Simulation summary

* InGaNAs [No. 24]: PBE+D3(BJ) (remark: without LO-TO splitting) highest optical phonon frequency at Γ 497 cm-1
* YBaCuMnO5 [No. 99]: DFT-PBE computed bandgap 0.00 eV
* FeAlO3 [R32], at 6 GPa: PET-OMat-S (machine-learned potential) lowest Γ-point phonon frequency excluding acoustic modes (imaginary reported as negative) 203.2 cm-1
* stumpflite (PtSb), +1% isotropic strain within the (11-20) plane: DFT-PBE lattice strain Δd/d0 of the (11-20) planes -1.229 %